## TaNbN2 [P-6m2], -3.6% biaxial strain in the (0001) plane
MACE-MPA-0 (machine-learned potential) results
strain-induced change in total energy: 75.04 meV per atom
average of the two in-plane principal stresses (tension taken as positive): -32.35 GPa

## CaO4S [F-43m, cubic], uniaxially strained by +2% along [111], zero transverse strain
r²SCAN results
strain-induced change in total energy: 1.913 meV per atom
uniaxial stress (+ tensile, − compressive): 1.205 GPa

## Sr2ZrTiO6 [I4/m], +0.75% biaxial strain in the (001) plane
rigid-ion Morse (force field) results
strain-induced change in total energy: 1.190 meV per atom
average of the two in-plane principal stresses (tension taken as positive): 1.925 GPa

## HfO4Ti [P21, monoclinic], uniaxially strained by +3% along [001], zero transverse strain
PBEsol results
strain-induced change in total energy: 7.962 meV per atom
uniaxial stress (+ tensile, − compressive): 8.645 GPa